First-principles data

| Crystal | Space group | Theory | Hole mass (harmonic mean over directions) [m_e] |
|---|---|---|---|
| monoclinic Zr₂HfS₆ | C2/m | r2SCAN+D3(BJ) | 0.795 |